Computed values

With DFT (PBEsol), we obtain for LiVO3 (space group Cm) (remark: without LO-TO splitting) an ω_max(Γ) of 1016 1/cm.
Calculations on MgZn₃SSe₃ (space group P3m1, #156) with DFT (PBEsol) yield a frequency of the lowest Γ-point optical mode (negative values denote imaginary frequencies) of 37.66 1/cm, an ε∞ (isotropic average) of 6.316, an orientationally averaged refractive index in the long-wavelength limit of 2.513 and an optical birefringence (extraordinary minus ordinary) of -0.012.
Calculations on FeGa₂S₄ (space group P4̄2m, #111) with DFT (PBEsol) (remark: not the ground state; without LO-TO splitting) yield an ω_max(Γ) of 346 1/cm.
Calculations on Cu3Ag (space group I4/mmm) (on the lattice of Pd3Ag) with DFT (PBEsol) yield a bulk resistivity at room temperature of 4.6 μΩ-cm.